DFT results

alpha-cristobalite SiO₂ (No. 92), V_Si (q = 0), Si-rich case, periodic cell with 24 atoms; PBE+D4 (remark: doubtful: it includes the strain energy of another functional's geometry); formation energy 15.68 eV
MoPAs (Cm), neutral Mo interstitial, 36-atom cell, from the pure elements; MACE-MPA-0 (machine-learned potential); formation energy 1.88 eV
Pt₃PdSi₂ (No. 21), V_Pt (q = 0) (site 2 of 3), 24-atom cell, chemical potentials of the pure elements; PET-OMAD-S (machine-learned potential) (remark: doubtful); formation energy 1.61 eV
BN (No. 36), Bᵢ (q = 0), +1% biaxial (112̄0) strain, 32-atom supercell, N-rich conditions; LDA (remark: doubtful: it includes the strain energy of another functional's geometry); formation energy 13.86 eV
RbAuIBr₂ (No. 2), V_Br (q = 0) (4-fold site), 30-atom cell, chemical potentials of the pure elements; PBE (remark: doubtful: it includes the strain energy of another functional's geometry); formation energy 1.46 eV
zircon-type BNbO₄, V_B (q = 0), 36-atom cell, chemical potentials of the pure elements; SevenNet-l3i5+D3(BJ) (machine-learned potential); formation energy 10.06 eV
PdTaNbS₆ (No. 8), Sᵢ (q = 0), 27-atom cell, chemical potentials of the pure elements; LDA (remark: doubtful: it includes the strain energy of another functional's geometry); formation energy 0.84 eV
Hf₂ZrSe₅Te, Zr_Se (q = 0) (site 4 of 5) in a sheet, 27-atom cell, chemical potentials of the pure elements; LDA (remark: doubtful: it includes the strain energy of another functional's geometry); formation energy 4.68 eV
RuAl₂ (No. 123), V_Ru (q = 0), Ru-rich case, periodic cell with 24 atoms; PBEsol; formation energy 1.95 eV
Na₄Mg₄Sb₃P (No. 8), V_Na (q = 0) (site 4 of 4), 48-atom cell, chemical potentials of the pure elements; r²SCAN+D4 (remark: doubtful: it includes the strain energy of another functional's geometry); formation energy 1.88 eV
ordered Mg₀.₁₂₅Zn₀.₈₇₅O (No. 156), V_Zn (q = 0) (site 4 of 7), 48-atom cell, chemical potentials of the pure elements; SevenNet-l3i5 (machine-learned potential); formation energy 5.04 eV
HfSn₂S₅Se (No. 156), Snᵢ (q = 0), 36-atom cell, chemical potentials of the pure elements; r²SCAN+D3(BJ) (remark: doubtful); formation energy 0.76 eV